DFT results

Compound; Space group; Method; Formation energy per atom [eV/atom]
GaIrFeNb; F-43m, no. 216; r²SCAN; -0.41
WCaSr2O6; C2/m, no. 12; r²SCAN; -3.05
NaSrPaO4; Imma; r²SCAN; -3.18
SnScTlS3; Cmcm, no. 63; r2SCAN+rVV10; -1.12
Sr3Lu2O5Br2; I4/mmm; r²SCAN; -3.18
Mn4YSi2; P42/mnm, no. 136; r²SCAN; -0.48
ZnAg5Ba6; Cmmm, no. 65; r²SCAN; -0.21
CoCuS2; R-3m, no. 166; r²SCAN; -0.39
YPtIn6; P4/mmm; r²SCAN; -0.35
CoSrKBr5; C2/c, no. 15; r2SCAN+U+rVV10; -1.61
In3PdIrTi3; P-6, no. 174; r²SCAN; -0.54
NpPO4; P21/c, no. 14; r2SCAN+U; -3.19
W2HoCsO8; P-3m1, no. 164; r²SCAN; -2.75
Ti3MnSr4O12; Im-3m, no. 229; r2SCAN+U; -3.23
SnPtNb6; Pm-3, no. 200; r²SCAN; -0.30
Hg4RaF12; Im-3m, no. 229; r²SCAN; -1.86